Calculated properties

Calculations on amorphous Si90Zr10 oxide with r2SCAN+rVV10 (remark: a learned potential made the glass; the cells have voids) yield a harmonic c_V at 500 K of 0.890 kJ/(kg K) and a harmonic c_V at 600 K of 0.948 kJ/(kg K).
Calculations on glassy hafnium aluminum silicon oxynitride (Al/(Hf+Al+Si) = 0.39, Si/(Hf+Al+Si) = 0.11, N/(N+O) = 0.13) with r2SCAN+rVV10 (remark: a learned potential made the glass) yield a harmonic c_V at 500 K of 0.445 kJ/(kg K) and a harmonic c_V at 600 K of 0.465 kJ/(kg K).
With DFT-r2SCAN, we obtain for melt-quenched amorphous Fe0.65B0.35 (remark: a learned potential made the glass) a harmonic c_V at 100 K of 0.221 kJ/(kg K), a harmonic c_V at 150 K of 0.334 kJ/(kg K), a harmonic c_V at 200 K of 0.410 kJ/(kg K), a harmonic c_V at 250 K of 0.463 kJ/(kg K), a harmonic c_V at 300 K of 0.500 kJ/(kg K) and a harmonic c_V at 400 K of 0.545 kJ/(kg K).
With r2SCAN+rVV10, we obtain for glassy As0.21Sb0.32Te0.47 (remark: a learned potential made the glass) a harmonic c_V at 500 K of 0.215 kJ/(kg K) and a harmonic c_V at 600 K of 0.216 kJ/(kg K).